magnetite (Fe3O4) in Fd-3m was studied in r2SCAN+U (remark: the highest of several; with HSE06's ε∞), where its ν$_{LO}$(Γ) equals 688 cm⁻¹.
Within HSEsol, α-chromium sesquioxide (remark: the highest of several in any direction) is found to have a ν$_{LO}$(Γ) of 769 cm⁻¹.